Simulation summary

r2SCAN with HSE06's shift predicts that a-As17Ga5Ge26Se52 (remark: a learned potential made the glass; this method failed a lab check: Tauc gap, between like materials) has a theoretical Tauc-plot optical bandgap of 1.278 eV.
r2SCAN with HSE06's shift gives a-Al0.52Ti0.26Zr0.13Bi0.09O1.695 (remark: a learned potential made the glass) a theoretical Tauc-plot optical bandgap of 4.295 eV and a n at 633 nm of 2.035.
r2SCAN with HSE06's shift gives a-Ta0.93Pb0.07O2.395 (remark: a learned potential made the glass) a theoretical Tauc-plot optical bandgap of 4.616 eV and a n at 633 nm of 2.105.
r2SCAN with HSE06's shift predicts that a-Y0.94Si0.06O1.53 (remark: a learned potential made the glass) has a theoretical Tauc-plot optical bandgap of 5.186 eV and a n at 633 nm of 1.966.
r2SCAN with HSE06's shift gives a-As24Se39Te37 (remark: a learned potential made the glass; this method failed a lab check: Tauc gap, between like materials) a theoretical Tauc-plot optical bandgap of 0.993 eV.
r2SCAN with HSE06's shift predicts that a-Zr0.55Nb0.25Al0.2O2.025 (remark: a learned potential made the glass) has a theoretical Tauc-plot optical bandgap of 4.436 eV and a n at 633 nm of 2.137.
r2SCAN with HSE06's shift predicts that amorphous Si55Sr38Al7 oxynitride with 48% N (remark: a learned potential made the glass) has a theoretical Tauc-plot optical bandgap of 4.558 eV and a n at 633 nm of 1.822.
r2SCAN with HSE06's shift predicts that a-As33Ge34Se33 (remark: a learned potential made the glass; this method failed a lab check: Tauc gap, between like materials) has a theoretical Tauc-plot optical bandgap of 0.830 eV.
r2SCAN with HSE06's shift predicts that a-S19Sb46Sn14Te21 (remark: a learned potential made the glass; this method failed a lab check: Tauc gap, between like materials) has a theoretical Tauc-plot optical bandgap of 0.442 eV.
r2SCAN with HSE06's shift gives a-Si0.64Li0.19Mg0.17O1.545 (remark: a learned potential made the glass) a theoretical Tauc-plot optical bandgap of 6.383 eV and a n at 633 nm of 1.526.
r2SCAN with HSE06's shift gives a-Ge8S68Sb24 (remark: a learned potential made the glass; this method failed a lab check: Tauc gap, between like materials) a theoretical Tauc-plot optical bandgap of 2.025 eV.
r2SCAN with HSE06's shift gives a-Ti0.61Zn0.39O1.61 (remark: a learned potential made the glass) a theoretical Tauc-plot optical bandgap of 4.098 eV and a n at 633 nm of 2.289.
r2SCAN with HSE06's shift gives a-Si0.52Al0.48O1.76 (remark: a learned potential made the glass) a theoretical Tauc-plot optical bandgap of 6.229 eV and a n at 633 nm of 1.548.
r2SCAN with HSE06's shift gives a-Ag12Ge26Se37Si25 (remark: a learned potential made the glass; this method failed a lab check: Tauc gap, between like materials) a theoretical Tauc-plot optical bandgap of 0.421 eV.
r2SCAN with HSE06's shift predicts that a-Zn0.41In0.28Sn0.24W0.07O1.52 (remark: a learned potential made the glass) has a theoretical Tauc-plot optical bandgap of 2.587 eV and a n at 633 nm of 2.080.
r2SCAN with HSE06's shift predicts that a-As16S84 (remark: a learned potential made the glass; this method failed a lab check: Tauc gap, between like materials) has a theoretical Tauc-plot optical bandgap of 2.366 eV.